Calculated properties

cubic Cu in Fm-3m, No. 225, (100) cleavage with He occupying interstitial sites on the fracture plane, Γ_He = 3.92 nm⁻² (1 per 4 primitive 2D cells), cell charge q = 0, cleaved between atomic planes spaced by 1.79 Å; r²SCAN (remark: not checked against measurements); change in unrelaxed cleavage energy per He atom with respect to the pristine crystal: -2.35 eV; σ_max of the rigid traction–separation curve: 12.8 GPa; peak traction change Δσ_max/σ_max,0 relative to the pure crystal: -45.7 %